Simulation summary

Crystal; Space group; Functional; Remark; Energy relative to the P43212 phase [meV per atom]
SiO2; P6222; non-SCC DFTB (tight binding); -; 1.74
4H-Ge; P63/mmc; LDA (VWN); doubtful: it includes the strain energy of another functional's geometry; -108.8
cubic CdP2; Pa-3; PBE+D3(BJ); doubtful: it includes the strain energy of another functional's geometry; 290.2